HSE06@PBE run on tetragonal Ca2RbCsCl6 (P4/mmm), using the CsRbPb2Cl6 cell parameters finished: theoretical band gap = 6.14 eV
rSCAN run on BaNb2V2O11 (R-3m) finished: theoretical band gap = 2.51 eV